* InGaAl₂Sb₄ [Pm]: GGA-PBEsol (remark: doubtful: the gap is so narrow that the bands may be inverted) hole mass (harmonic mean over directions) 0.082 m_e
* In₃Ga₂AlP₆ [Pm]: revTPSS hole mass (harmonic mean over directions) 0.191 m_e
* ScIn₃Ga₄N₈ [P1]: GGA-PBE hole mass (harmonic mean over directions) 0.433 m_e
* Ga4Sc3AlP8 [Fmm2]: GGA-PBEsol hole mass (harmonic mean over directions) 0.820 m_e, energy of mixing from GaAlP2 and GaScP2 in the P-4m2 structure 17.09 meV/atom